an O vacancy near the interface of amorphous Al2O3 on amorphous In3GaZn2O8, 3.2 Å into the amorphous Al2O3 from interface 1, at a site bonded to 3 Al / DFT-HSE06 (remark: one site in one model) / M_tot (spin) for charge state +2 0.00 μB / shortest Al-Al distance across the vacancy in charge state +2 3.31 angstrom
wurtzite AlN (P63mc), molybdenum at the aluminum position, +3 charge state, 1 × 10²⁰ defects per cm³, excluding phonon scattering by free carriers / PBEsol (partly with r2SCAN force constants) + T-matrix and Boltzmann transport (remark: the same calculation in r2SCAN missed its lab check on dopants that give free carriers; the defect's scattering is probably a little low; from a small supercell, whose images affect the defect strongly) / κ_lat perpendicular to c at 300 K 111 W/(m K) / lattice thermal conductivity along the c axis at 300 K 103 W/(m K)
rutile-phase TiO2 doped substitutionally with 1 Al in place of Ti and interstitially with 1 Li per 8 formula units, lowest-energy configuration found, relaxed to zero stress, space group P1, parent rutile axes with a ≤ b / DFT (LDA) (remark: not checked against measurements; undoped rutile TiO2 comes out much too soft; includes local shifts around the defects) / mean Ti polar displacement ⟨ua⟩ 0.046 angstrom / mean polar displacement Δ_Ti along b 0.002 angstrom / mean Ti polar displacement along the c axis 0.017 angstrom
dried amorphous SiO2, with strained, exposed Si and 1.4 free OH per nm², C atom (bonded to 3 H and Si; one of 3 alike) of intact adsorbed SiMe3(NEt2), coverage 0.69 per nm² / r2SCAN ΔSCF on r2SCAN+rVV10 geometries (remark: not checked against measurements; one small patch, and a learned potential made the glass; the surface is metastable, as it has a lower form) / core-level C 1s binding-energy shift (relative to C bonded to 3 H and Si in gaseous SiMe3(NEt2)) 0.91 eV / initial-state part of the C 1s shift (relative to C bonded to 3 H and Si in gaseous SiMe3(NEt2)) 1.60 eV / final-state (screening) part of the C 1s shift (relative to C bonded to 3 H and Si in gaseous SiMe3(NEt2)) -0.69 eV
fluorine interstitial defect in a-Ga-Zn-O, Ga/Zn = 2/1, fluoride site in the -1 state, F bound to 3 Zn (1.97, 2.03, 2.48 Å), EF at the CB edge, vs. ½F2 / DFT-r2SCAN (remark: a learned potential made the glass; not checked against measurements; one site in one model) / E_form, charge state -1 -3.61 eV
O vacancy near the interface of SiO2 on polar GaN surfaces, depth 1.2 Å in a-SiO2 from interface 1 with the Ga face (0001) of GaN, site with 1 Ga and 1 Si neighbours / DFT-r2SCAN (remark: one site in one model; the same calculation in HSE06 missed its lab check) / effective correlation energy U (negative for negative-U behavior), charge state +1 -0.52 eV
one Li atom on free-standing graphene with a six-atom hole (one ring) whose 6 rim atoms each carry one F / rev-vdW-DF2 on r2SCAN+rVV10 geometries (remark: the same calculation in r2SCAN+rVV10 missed its lab check) / depth of the deepest binding site below the free-atom energy (positive if bound) 2.91 eV / ΔE at the most stable site, relative to an adatom on the defect-free sheet -1.60 eV
Al(C2H5)3 on Al/Ni-terminated NiAl(110) with 12.8 preadsorbed Al atoms/nm², supercell area of 0.94 nm² / rev-vdW-DF2 (remark: an adsorbed state may be short-lived) / nearest-neighbor distance from adsorbate Al to surface Al 2.73 angstrom / minimum bond length from adsorbed-species carbon to surface aluminum 2.08 angstrom / maximum Al–C bond distance in the adsorbate 2.43 angstrom / r(C–C) within the adsorbate 1.54 angstrom
pristine Ru(0001), band of the symmetric Ru-N stretch of NH2 bonded to two Ru (mixed with the skeletal bend at Ru bonded to N and 9 Ru; one mode per cell) at the reacting site after the step NH3 → NH2* + H* (NH3 dissociates at a bond to H), 1.0 nm² surface cell / rev-vdW-DF2 (remark: such values missed their lab check in r2SCAN+rVV10; the product may have lower forms) / harmonic wavenumber 506 cm^-1
gas-phase reaction MoO2(Me-amd)2 + NH3 → MoO2(NH2)(Me-amd) + HMe-amd, Me-amd: N,N'-dimethylacetamidinato / ωB97M-V//PBE0-D3(BJ) (remark: not checked against measurements; the saddle lies below the separated products; the barrier from the reactants' complex may be much higher) / Δ‡H (one step, 298 K, from separated reactants) 22.3 kJ/mol / ΔG‡ (298 K, 1 bar), one step, relative to separated reactants 77 kJ/mol / ΔG‡ (500 K, 1 bar), one step, relative to separated reactants 114 kJ/mol / ΔG‡ (700 K, 1 bar), one step, relative to separated reactants 149 kJ/mol
I-covered Cu(111) at a coverage of 9.1 I atoms/nm², starting from the clean surface, 0.66 nm² supercell / r2SCAN+rVV10 (remark: a rebuilt layer, which a real surface needn't reach) / q_I from Bader charge analysis, averaged over added I with 3 Cu in the first coordination shell -0.21 e / mean I-Cu bond length for added I bonded to 3 Cu 2.623 angstrom
conversion of Cl2 and Ge(OH)2(SiH3)2 to GeCl(OH)2(SiH3) and SiH3Cl in an aqueous medium, in pure water, 1 M undissociated molecules, continuum solvation only / ωB97M-V/C-PCM//B3LYP-D4 (remark: checked against only a few measurements) / free energy of reaction ΔGr (T = 25 °C) -348.4 kJ/mol
amorphous HfO2 surface bearing 6.7 OH groups per nm², reaction [C4H10N]* + HfCl4 → Cl* + [C4H10N]HfCl3 at a full inhibitor layer of butylamine (bound by BuNH2 + OH* → C4H10N* + H2O; 4.2 per nm²), less one molecule per cell,, 10 Pa gas pressure, 1.19 nm² cell / transition-state theory on rev-vdW-DF2//r2SCAN+rVV10 (remark: not checked against measurements; from a constrained structure, not a true saddle; in the adsorbed product the ligand only bridges to the surface; one patch of a glass that a learned potential made; the constraint may raise the top; the products lie above the transition state; with estimated vibrations) / log10(net TOF / s⁻¹) at 150 °C, without competing reactions 1.3 / log10(net TOF / s⁻¹) at 250 °C, without competing reactions 3.5 / log10(net TOF / s⁻¹) at 350 °C, without competing reactions 4.0
V_O in amorphous In-Ga-O (In:Ga = 1:2 at. ratio), sample #2, 180 atoms / HSE06 + transition-state theory with r2SCAN prefactors (remark: a learned potential made the glass; not checked against measurements; corrected for the glass's own relaxation) / log D (base 10, D in cm²/s) at 100 °C with EF pinned at the CBM and trapping in the 0 charge state -23.3 / log D (base 10, D in cm²/s) at 200 °C with EF pinned at the CBM and trapping in the 0 charge state -18.7 / log D (base 10, D in cm²/s) at 300 °C with EF pinned at the CBM and trapping in the 0 charge state -15.7 / log D (base 10, D in cm²/s) at 400 °C with EF pinned at the CBM and trapping in the 0 charge state -13.5
gas-phase dissociative electron attachment e⁻ + In(C5Me5)Me → In(C5Me5) + CH3⁻ / ωB97M-V//ωB97X-D3(BJ) (remark: not checked against measurements) / thermochemical onset at 0 K 0.27 eV
transition state for the gas-phase protolysis reaction ZrF4 + HI → ZrF3I + HF, singlet reaction channel / ωB97X-D3(BJ) / length of the developing hydrogen–fluorine bond 1.27 angstrom / Mayer bond order of the incipient H···F bond 0.30
gaseous IrF4, 10 Pa in N2 carrier gas at 100 Pa / unimolecular rate theory on ωB97M(2)//PBE0-D3(BJ) (remark: the same calculation in ωB97M-V missed its lab check on main-group rates) / log10 of an upper bound on the total one-step unimolecular decomposition rate in s⁻¹ at 100 °C -35.6 / log10 of an upper bound on the total one-step unimolecular decomposition rate in s⁻¹ at 200 °C -25.0 / log10 of an upper bound on the total one-step unimolecular decomposition rate in s⁻¹ at 300 °C -18.2 / log10 of an upper bound on the total one-step unimolecular decomposition rate in s⁻¹ at 400 °C -13.5
reaction Al(N(CH3)2)2(Me-amd)* → Al(N(CH3)2)(Me-amd)* + N(CH3)2* on Al-terminated θ-CuAl2(001), Me-amd: N,N'-dimethylacetamidinate / harmonic transition-state theory on r2SCAN+rVV10//rev-vdW-DF2 (remark: the same calculation in rev-vdW-DF2 missed its lab check on barriers) / log10 of the forward rate constant in s⁻¹ at 200 °C -0.3 / log10 of the forward rate constant in s⁻¹ at 300 °C 2.2 / log10 of the forward rate constant in s⁻¹ at 400 °C 4.0 / log10 of the site-normalized backward rate constant in s⁻¹ at unit coverages, 300 °C 1.2 / base-10 logarithm of the reactive sticking coefficient at 300 °C 0.0
amorphous In-Ga-O with In:Ga = 3:1, In atom (bonded to 6 O; 3.26 Å from the defect) at an O vacancy holding two H (charge +2; as one H on metal and a hydroxyl; the missing O was bonded to 2 In and 2 Ga; nearest metals Ga at 2.0 Å, In at 2.2 Å, Ga at 2.2 Å, In at 2.7 Å and Ga at 3.4 Å) / LAK on r2SCAN geometries (remark: such values missed their lab check, which had only other elements; a learned potential made the glass; the sign means little, as η is near 1) / ¹¹⁵In quadrupole coupling C_Q (eQV_zz/h) -108 MHz
Pt adatom on a free-standing 1T-TiS2 monolayer with a nearest-neighbour S divacancy across the layer, one vacancy in the top and one in the bottom face / HSE06+rVV10 on r2SCAN+rVV10 geometries (remark: the same calculation in r2SCAN+rVV10 missed its lab check; the empty opening is metastable) / depth of the deepest binding site below the free-atom energy (positive if bound) 5.36 eV / energy at the penetration transition state, referenced to the free atom -4.46 eV / ΔE at the most stable site, relative to an adatom on the defect-free sheet -1.00 eV / transition-state energy of through-layer migration, adatom on the pristine layer as reference -0.10 eV
OsSi (Pm-3m), interstitial Si / r2SCAN + dilute-defect thermodynamics (remark: not checked against measurements; a host atom left its site as it relaxed; may not be converged with the cell's size) / E_f,eff (low T, stoichiometric composition) 6.94 eV
non-crystalline HfF4, reaction Hf(CH3)4* → Hf vacancy + Hf(CH3)4(g) at a top Hf atom (originally bonded to 6 F), 1.39 nm² supercell / HSE06-D3(BJ)//r2SCAN+rVV10 (remark: not checked against measurements; one site of one small amorphous model) / desorption energy (E_des) of the etch product 1.82 eV
wurtzite GaN doped with Be on 18.8% of cation sites and charge-compensated by vacancies on 6.25% of the N sites, 0 GPa, Ga39Be9N45 quasirandom supercell, single configuration / DFT-PBEsol (remark: the same calculation in HSE06 missed its lab check) / computed band-gap energy (counting any defect levels) 1.23 eV
gaseous SiCl(OH)3⁻, doublet, in loosely held pieces, anion of: chlorotrihydroxysilane / ωB97X-D3(BJ) (remark: the ion is at best metastable) / E_ZPE 1.194 eV / min. harmonic vib. freq. 50 cm^-1 / highest vibrational frequency in the harmonic approximation 3866 cm^-1